## SiGe$_{3}$ (No. 122)
revTPSS results
calculated band gap E$_{g}$: 0.48 eV

## InTiF$_{5}$ (No. 44)
PET-MAD-S 1.6 (machine-learned potential) results
formation energy: -3.16 eV per atom